DFT results

orthorhombic NdAuAl in Pnma was studied in DFT-r2SCAN, where its electron occupation of the 5d subshell per neodymium atom equals 2.2, its centre of gravity of the occupied Nd 5d states with respect to the Fermi energy equals -2.29 eV, its electron occupation of the 5d subshell per gold atom equals 9.5, its centre of gravity of the occupied Au 5d states with respect to the Fermi energy equals -5.18 eV, its electron occupation of the 3p subshell per aluminum atom equals 2.4 and its centre of gravity of the occupied Al 3p states with respect to the Fermi energy equals -2.38 eV.
Within DFT-r2SCAN, orthorhombic HfZrBi in Pnma is found to have an electron occupation of the 5d subshell per hafnium atom of 3.2, a centre of gravity of the occupied Hf 5d states with respect to the Fermi energy of -1.58 eV, an electron occupation of the 4d subshell per zirconium atom of 3.2, a centre of gravity of the occupied Zr 4d states with respect to the Fermi energy of -1.58 eV, an electron occupation of the 6s subshell per bismuth atom of 1.5 and a centre of gravity of the occupied Bi 6s states with respect to the Fermi energy of -11.79 eV.
Within DFT-r2SCAN, tetragonal ZrSiSb in P4/nmm is found to have an electron occupation of the 4d subshell per zirconium atom of 3.3, a centre of gravity of the occupied Zr 4d states with respect to the Fermi energy of -2.05 eV, an electron occupation of the 3p subshell per silicon atom of 2.8, a centre of gravity of the occupied Si 3p states with respect to the Fermi energy of -2.97 eV, an electron occupation of the 5s subshell per antimony atom of 1.6 and a centre of gravity of the occupied Sb 5s states with respect to the Fermi energy of -9.27 eV.
monoclinic C₁₄H₄Cl₂N₂O₆ in P2₁/c was studied in r²SCAN+rVV10, where its electron occupation of the 2p subshell per nitrogen atom equals 1.9, its VBM-referenced center of mass of the occupied N 2p partial DOS equals -7.74 eV, its electron occupation of the 3p subshell per chlorine atom equals 5.0 and its VBM-referenced center of mass of the occupied Cl 3p partial DOS equals -2.55 eV.
Within r²SCAN+U, trigonal Ba₃BiFe₂O₈ in P-3m1 is found to have an electron occupation of the 5p subshell per barium atom of 5.9, a VBM-referenced center of mass of the occupied Ba 5p partial DOS of -11.34 eV, an electron occupation of the 6s subshell per bismuth atom of 1.4, a VBM-referenced center of mass of the occupied Bi 6s partial DOS of -8.14 eV, an electron occupation of the 6p subshell per bismuth atom of 1.2 and a VBM-referenced center of mass of the occupied Bi 6p partial DOS of -4.53 eV.
Within DFT-r2SCAN, RhPdPtCu in P4mm is found to have an electron occupation of the 3d subshell per copper atom of 9.7 and a centre of gravity of the occupied Cu 3d states with respect to the Fermi energy of -2.36 eV.
Within DFT-r2SCAN, NbPdAuZn in P4mm is found to have an electron occupation of the 4d subshell per niobium atom of 4.3, a centre of gravity of the occupied Nb 4d states with respect to the Fermi energy of -2.28 eV, an electron occupation of the 4d subshell per palladium atom of 9.3, a centre of gravity of the occupied Pd 4d states with respect to the Fermi energy of -3.65 eV, an electron occupation of the 5d subshell per gold atom of 9.6 and a centre of gravity of the occupied Au 5d states with respect to the Fermi energy of -5.36 eV.
Within DFT-r2SCAN, cubic ScWTcOs in F-43m is found to have an electron occupation of the 3d subshell per scandium atom of 2.0, a centre of gravity of the occupied Sc 3d states with respect to the Fermi energy of -2.90 eV, an electron occupation of the 5d subshell per tungsten atom of 4.8, a centre of gravity of the occupied W 5d states with respect to the Fermi energy of -3.52 eV, an electron occupation of the 4d subshell per technetium atom of 6.2 and a centre of gravity of the occupied Tc 4d states with respect to the Fermi energy of -2.68 eV.
V2FeNiIr2Al2 in P-4m2 was studied in DFT-r2SCAN, where its electron occupation of the 5d subshell per iridium atom equals 8.0, its centre of gravity of the occupied Ir 5d states with respect to the Fermi energy equals -4.05 eV, its electron occupation of the 3p subshell per aluminum atom equals 2.6 and its centre of gravity of the occupied Al 3p states with respect to the Fermi energy equals -4.28 eV.
Within DFT-r2SCAN, Ca6PdIn5 in Immm is found to have an electron occupation of the 4d subshell per palladium atom of 9.6, a centre of gravity of the occupied Pd 4d states with respect to the Fermi energy of -2.49 eV, an electron occupation of the 5s subshell per indium atom of 1.6, a centre of gravity of the occupied In 5s states with respect to the Fermi energy of -5.26 eV, an electron occupation of the 5p subshell per indium atom of 2.8 and a centre of gravity of the occupied In 5p states with respect to the Fermi energy of -1.55 eV.
trigonal La₄Ag₃Zn₂ in P-3m1 was studied in DFT-r2SCAN, where its electron occupation of the 3d subshell per zinc atom equals 9.9 and its centre of gravity of the occupied Zn 3d states with respect to the Fermi energy equals -7.32 eV.
Within DFT-r2SCAN, LaSc8 in I4/mmm is found to have an electron occupation of the 5d subshell per lanthanum atom of 3.0, a centre of gravity of the occupied La 5d states with respect to the Fermi energy of -1.15 eV, an electron occupation of the 4f subshell per lanthanum atom of 0.1, a centre of gravity of the occupied La 4f states with respect to the Fermi energy of -0.52 eV, an electron occupation of the 3d subshell per scandium atom of 1.8 and a centre of gravity of the occupied Sc 3d states with respect to the Fermi energy of -0.89 eV.
Within DFT-r2SCAN, Ca3Zn2In9 in Immm is found to have an electron occupation of the 3d subshell per zinc atom of 10, a centre of gravity of the occupied Zn 3d states with respect to the Fermi energy of -7.72 eV, an electron occupation of the 5s subshell per indium atom of 1.2, a centre of gravity of the occupied In 5s states with respect to the Fermi energy of -5.83 eV, an electron occupation of the 5p subshell per indium atom of 2.5 and a centre of gravity of the occupied In 5p states with respect to the Fermi energy of -3.10 eV.
Within DFT-r2SCAN, tetragonal La₂Rh₄SnAs₃ in P-4m2 is found to have an electron occupation of the 4p subshell per arsenic atom of 3.4 and a centre of gravity of the occupied As 4p states with respect to the Fermi energy of -4.25 eV.
Within DFT-r2SCAN, tetragonal Co₅Pt₄ in I4/mmm is found to have an electron occupation of the 3d subshell per cobalt atom of 7.7, a centre of gravity of the occupied Co 3d states with respect to the Fermi energy of -2.81 eV, an electron occupation of the 5d subshell per platinum atom of 9.0 and a centre of gravity of the occupied Pt 5d states with respect to the Fermi energy of -3.74 eV.
Within DFT-r2SCAN, hexagonal Y₃GaN₂ in P6₃/mmc is found to have an electron occupation of the 4d subshell per yttrium atom of 1.6, a centre of gravity of the occupied Y 4d states with respect to the Fermi energy of -2.74 eV, an electron occupation of the 4s subshell per gallium atom of 1.3, a centre of gravity of the occupied Ga 4s states with respect to the Fermi energy of -5.49 eV, an electron occupation of the 4p subshell per gallium atom of 2.2 and a centre of gravity of the occupied Ga 4p states with respect to the Fermi energy of -1.27 eV.